| crystal | case | functional | remark | result |
|---|---|---|---|---|
| clean (10$\bar{1}$0) face of GaN | reaction H2O(g) → OH* + H* (dissociative adsorption; OH goes to the Ga atom and H to the N atom) at two top atoms that surface each other across a trough (bare Ga and bare N), 1.32 nm² cell | rev-vdW-DF2//r2SCAN+rVV10 | not checked against measurements | energy change on going from the separated reactants to the product -1.93 eV |
| reaction IrCp(CO)2* + O* → IrCp(CO)* + CO2* on Ir(111) | - | rev-vdW-DF2 | this method puts whole depositions too far uphill | reaction energy E$_{rxn}$, non-interacting separate adsorbates 0.45 eV |
| surface reaction CH$_{3}$N(CH)CHCHN(CH$_{2}$)CH$_{2}$* → CH$_{3}$N(C)CHCHN(CH$_{2}$)CH$_{2}$* + H* on the Ni-terminated δ-Ni$_{2}$Si(100) surface (axes b < a < c) | - | RPBE//rev-vdW-DF2 | not checked against measurements | reaction energy E$_{rxn}$, non-interacting separate adsorbates 0.38 eV |
| the reaction WBr5* → WBr4* + Br* on W(110) | - | RPBE//rev-vdW-DF2 | this method puts whole depositions too far uphill | reaction energy E$_{rxn}$, non-interacting separate adsorbates -1.01 eV |
| dimerized Si(100)-(2×1) with one terminal Si-F bond per dimer atom | etch step F2(g) → F (on a further Si) + F (on the site's neighbour Si), with the surface's As-Si and Si-Si parted (the first reaction of F2 near the Si-Si back bond of (*Si)2(*SiF)SiF; doped with As; As in place of a subsurface Si, two bonds from the site), 1.18 nm² cell | HSE06-D3(BJ)//r2SCAN+rVV10 | not checked against measurements; a state is metallic, and so sensitive to the k-mesh; for very heavy doping, and the dopant's effect is uncertain by about 0.1 eV; its electronic state is in doubt | E$_{rxn}$ (product minus isolated reactants) -7.21 eV |
| amorphous HfO2 with 6.7 OH per nm² | reaction [C5H9O2]* + HfCp(NMe2)3 → NMe2* + [C5H9O2]Hf(C5H5)(NMe2)2* (HfCp(NMe2)3 = (cyclopentadienyl)tris(dimethylamido)hafnium) at a full inhibitor layer of pivalic acid (bound by tBuCOOH + OH* → C5H9O2* + H2O; 3.3 per nm²), less one molecule per cell,, 1.19 nm² cell | optB88-vdW//r2SCAN+rVV10 | not checked against measurements; a product has no bond to the surface, and might desorb; one patch of a glass that a learned potential made | reaction energy from the separated reactants to the adsorbed products -1.20 eV |
| reaction Mo((CH3)3CN)(N(CH3)2)* → Mo(N(CH3)2)* + (CH3)3CN* on Mo/N-terminated β-Mo2N(001) | - | RPBE//rev-vdW-DF2 | this method puts whole depositions too far uphill; the program warned about an electronic state | reaction energy E$_{rxn}$, non-interacting separate adsorbates 1.11 eV |
| Ir(C$_{2}$H$_{5}$)(CO)$_{3}$* dissociation into Ir(CO)$_{3}$* and C$_{2}$H$_{5}$* on the Al/Ir-terminated IrAl(110) surface | - | RPBE//rev-vdW-DF2 | this method puts whole depositions too far uphill | reaction energy E$_{rxn}$, non-interacting separate adsorbates -0.18 eV |
| reaction Ti(Cp)* → Ti(cyclo[CCHCHCHCH])* + H* on Si-terminated C49-TiSi2(021) (axes a < c < b) | - | rev-vdW-DF2 | this method puts whole depositions too far uphill | reaction energy E$_{rxn}$, non-interacting separate adsorbates 0.31 eV |
| loss of one H atom from adsorbed Mo(OH)Cl$_{4}$ to the Mo(110) surface, leaving MoOCl$_{4}$* and H* | - | rev-vdW-DF2 | this method puts whole depositions too far uphill | reaction energy E$_{rxn}$, non-interacting separate adsorbates -0.98 eV |
| clean Co(0001) | reaction SiMe3(NMe2) → SiMe3* + NMe2* (SiMe3(NMe2) = (dimethylamino)trimethylsilane), 0.84 nm² cell | optB88-vdW//r2SCAN+rVV10 | not checked against measurements | reaction energy from the separated reactants to the adsorbed products -1.02 eV |
| a-Si$_{3}$N$_{4}$ slab terminated by NH$_{2}$ (4.3 nm⁻²) and NH (4.3 nm⁻²) | reaction N-H* + MoCl5 → N-MoCl4* + HCl at a full inhibitor layer of 1,2,4-triazole (bound by triazole + NH2* → C2H2N3* + NH3; 3.4 per nm²), less one molecule per cell,, 1.16 nm² cell | rev-vdW-DF2//r2SCAN+rVV10 | not checked against measurements; its edge-sharing tetrahedra may be unusually reactive; one patch of a glass that a learned potential made; the slab has a lower form | reaction energy from the separated reactants to the adsorbed products -0.28 eV; reaction energy including product desorption, relative to the separated reactants -0.07 eV |
| RuH(PF$_{3}$)$_{2}$* dissociation to Ru(PF$_{3}$)$_{2}$* + H* over the Ru/Si-terminated CsCl-type RuSi(110) slab | - | r2SCAN+rVV10//rev-vdW-DF2 | this method puts whole depositions too far uphill | reaction energy E$_{rxn}$, non-interacting separate adsorbates 0.31 eV |
| Cu2O(100) with 5.6 bridging OH per nm² (a model of copper's native oxide) | reaction [C2H5O]* + HfCl4 → Cl* + [C2H5O]HfCl3 at a full inhibitor layer of ethanol (bound by EtOH + OH* → C2H5O* + H2O; 5.6 per nm²), less one molecule per cell,, 1.43 nm² cell | rev-vdW-DF2//r2SCAN+rVV10 | not checked against measurements; other bonds change too | reaction energy including product desorption, relative to the separated reactants -0.46 eV |
| loss of one H atom from adsorbed CH$_{3}$CH(CH$_{3}$)O to the Rh(111) surface, leaving CH$_{3}$C(CH$_{3}$)O* and H* | - | optB88-vdW//rev-vdW-DF2 | not checked against measurements | reaction energy E$_{rxn}$, non-interacting separate adsorbates -0.01 eV |
| reaction Ti(N(CH3)2)* + H* → Ti* + HN(CH3)2* on Al-terminated γ-TiAl(110) | - | optB88-vdW//rev-vdW-DF2 | this method puts whole depositions too far uphill | reaction energy E$_{rxn}$, non-interacting separate adsorbates 0.98 eV |
| otherwise H-covered Si(110) | reaction SiH3* → SiH* + H2(g) (elimination from an adsorbed fragment; the group's H leaves with one of its own H atoms) at two bonded surface atoms (Ge-SiH3 and Ge-H), 1.25 nm² cell | RPBE//r2SCAN+rVV10 | not checked against measurements | reaction energy ΔE$_{r}$ to the isolated products 1.76 eV; surface reaction energy excluding product desorption 1.79 eV; product desorption energy -0.03 eV |
| Ru(0001) with 4.0 F per nm² on its terrace | etch step *RuO + *F → RuOF(g) (the Ru is an adatom, and takes F from the terrace), 1.01 nm² cell | r2SCAN+rVV10 | not checked against measurements; a structure isn't fully relaxed | reaction energy excluding product desorption 0.00 eV; ΔE$_{r}$ to the lowest-energy adsorbed product found -0.57 eV |
| low-k organosilicate glass (SiCOH) with a 1:3 CH3:Si ratio (Si$_{30}$C$_{10}$O$_{55}$H$_{30}$ supercell) | reaction Si-O + H2O → Si-OH + H-O of one molecule with one Si-O bond, at one 1.62 Å bond picked as typical, with the attacked Si bonded to 4 O, and the leaving O to 2 Si at an angle of 132° to the bond | r2SCAN on r2SCAN+rVV10 geometries | the same calculation in r2SCAN+rVV10 missed its lab check on reaction energies; the glass is a bond-switching model | reaction energy ΔE referenced to the isolated molecule and the bare glass, negative if favorable 0.31 eV |
| a-SiCN:H with 39 at.% H (modeled as Si$_{36}$N$_{22}$C$_{28}$H$_{54}$) | reaction Si-C + HF → Si-F + H-C of one molecule with one Si-C bond, at one 1.92 Å bond picked for a low transition state, with the attacked Si bonded to 2 N and 2 C, and the leaving C to 1 H and 3 Si at angles of 93°, 102° and 146° to the bond | r2SCAN+rVV10 | this method missed its lab check on reaction energies; the glass is a bond-switching model | reaction energy ΔE referenced to the isolated molecule and the bare glass, negative if favorable -1.78 eV |
| amorphous Al$_{2}$O$_{3}$ with 7.2 OH/nm² | reaction acetone → C3H5O* + H* (as an enolate), 1.11 nm² cell | r2SCAN+rVV10 | not checked against measurements; one patch of a glass that a learned potential made; other bonds change too; the slab has a lower form | reaction energy before product desorption, relative to the separated reactants, with the surface annealed -0.70 eV |
| decomposition of surface-bound CH$_{3}$N(CH$_{3}$)CH$_{2}$CHN(CH$_{3}$)CH$_{3}$ to surface-bound CH$_{3}$N(CH$_{3}$)CH$_{2}$CH and N(CH$_{3}$)$_{2}$ on silicon-terminated CoSi$_{2}$(111) | - | r2SCAN+rVV10//rev-vdW-DF2 | not checked against measurements | reaction energy E$_{rxn}$, non-interacting separate adsorbates -1.09 eV |
| elementary step SiFI$_{2}$* + * → SiFI* + I* on Mo$_{3}$Si(110) with Si termination | - | optB88-vdW//rev-vdW-DF2 | not checked against measurements | reaction energy E$_{rxn}$, non-interacting separate adsorbates 0.15 eV |
| reaction TaH3Cp2* + H* → TaH3(Cp)* + CpH* on Si-terminated TaSi2(10-12) | - | optB88-vdW//rev-vdW-DF2 | this method puts whole depositions too far uphill; the surface itself rearranges | reaction energy E$_{rxn}$, non-interacting separate adsorbates -1.06 eV |